Computed values

Q: What does r²SCAN give for O_i in Ba22Rb2Si8O39 (space group No. 83)?
A: The effective volume of one added oxygen atom is -11.6 Å3.

Q: What does r2SCAN+U give for O_i in Fe2Sr2O5 (space group No. 46)?
A: The effective volume of one added oxygen atom is -6.7 Å3, the change in total magnetization of the cell upon insertion of one O atom is 1.7 μ_B and the magnitude of the relaxation volume of a single O interstitial is 6.7 Å3.

Task: estimate the r2SCAN+U result for interstitial O in CsNi3FeO8 (space group R-3m).
Answer: effective volume of one added oxygen atom 5.1 Å3, change in total magnetization of the cell upon insertion of one O atom 1.34 μ_B and magnitude of the relaxation volume of a single O interstitial 5.1 Å3